Crystal	Case	Theory	Remark	log10(kd/s⁻¹) for desorption at 200 °C	log10(kd/s⁻¹) for desorption at 300 °C	log10(kd/s⁻¹) for desorption at 400 °C
CH2CH2CH2CH2CH2CH2 ring adsorbed on Mo(110)	-	detailed balance with unit sticking on rev-vdW-DF2	this method missed its lab check on binding energies	8.5	9.6	10.4
SiI3N(C(CH3)(NCH3))(CH3)(ads) on Ni2Si(100) with Ni surface termination (δ phase, axis convention b < a < c)	-	detailed balance with unit sticking on r²SCAN+rVV10//rev-vdW-DF2	the same calculation in rev-vdW-DF2 missed its lab check on binding energies; a lower, chelated state may have been missed; some starts fell apart, so it may be short-lived	-2.6	1.4	4.1
PF3 adsorbed on Co/Si-terminated CoSi2(110)	-	detailed balance with unit sticking on r²SCAN+rVV10//rev-vdW-DF2	the same calculation in rev-vdW-DF2 missed its lab check on binding energies	-1.5	1.6	3.8
SiCl3N(C(CH3)(NCH(CH3)2))(CH(CH3)2) adsorbed on Ni/Si-terminated NiSi(111)	-	detailed balance with unit sticking on r²SCAN+rVV10//rev-vdW-DF2	the same calculation in rev-vdW-DF2 missed its lab check on binding energies; a lower, chelated state may have been missed	7.3	9.5	11.0
AlH2(Me-amd) adsorbed on Al/Sc-terminated Al3Sc(111)	Me-amd: N,N'-dimethylacetamidinate	detailed balance with unit sticking on rev-vdW-DF2	this method missed its lab check on binding energies; some starts fell apart, so it may be short-lived	5.5	8.2	10.1
adsorbed NO on Al-terminated RuAl(100)	-	detailed balance with unit sticking on r²SCAN+rVV10//rev-vdW-DF2	the same calculation in rev-vdW-DF2 missed its lab check on binding energies	-16.5	-10.6	-6.6
C2H2 adsorbate on Ir(111)	-	detailed balance with unit sticking on r²SCAN+rVV10//rev-vdW-DF2	the same calculation in rev-vdW-DF2 missed its lab check on binding energies	-18.2	-12.0	-7.7
cod adsorbed on Cu(111)	cod: 1,5-cyclooctadiene	detailed balance with unit sticking on optB88-vdW//rev-vdW-DF2	the same calculation in rev-vdW-DF2 missed its lab check on binding energies	7.8	9.2	10.2
Si/Ti-terminated Ti5Si3(0001) with adsorbed SiF4	-	detailed balance with unit sticking on r²SCAN+rVV10//rev-vdW-DF2	the same calculation in rev-vdW-DF2 missed its lab check on binding energies; run without spin, with rev-vdW-DF2's change with spin added; the program warned about an electronic state	-0.5	2.4	4.4
Al(C2H5)2Cp adsorbed on Al/Ni-terminated NiAl(110)	-	detailed balance with unit sticking on optB88-vdW//rev-vdW-DF2	the same calculation in rev-vdW-DF2 missed its lab check on binding energies; some starts fell apart, so it may be short-lived	6.6	8.8	10.3
Zn(C2H5)F adsorbate on W(110)	-	detailed balance with unit sticking on RPBE//rev-vdW-DF2	the same calculation in rev-vdW-DF2 missed its lab check on binding energies; an adsorbate has partly split	2.0	4.4	6.0
CH3C(CH3)NH adsorbed on Si-terminated TaSi2(10-12)	-	detailed balance with unit sticking on r²SCAN+rVV10//rev-vdW-DF2	the same calculation in rev-vdW-DF2 missed its lab check on binding energies	-0.4	3.0	5.3
surface-bound PtF5 on PtSi (011) in the b < a < c axis setting, Si-terminated	-	detailed balance with unit sticking on RPBE//rev-vdW-DF2	the same calculation in rev-vdW-DF2 missed its lab check on binding energies; some starts fell apart, so it may be short-lived	-38.0	-28.4	-21.7
AlH2Cp adsorbed on Al-terminated θ-CuAl2(001)	-	detailed balance with unit sticking on rev-vdW-DF2	this method missed its lab check on binding energies	-0.5	2.6	4.7
SiH2F2* on Si-terminated t-MoSi2(112)	-	detailed balance with unit sticking on rev-vdW-DF2	this method missed its lab check on binding energies	12.9	13.2	13.3
AlClI2 adsorbed on Al/Ir-terminated IrAl(110)	-	detailed balance with unit sticking on r²SCAN+rVV10//rev-vdW-DF2	the same calculation in rev-vdW-DF2 missed its lab check on binding energies	-19.7	-13.3	-8.8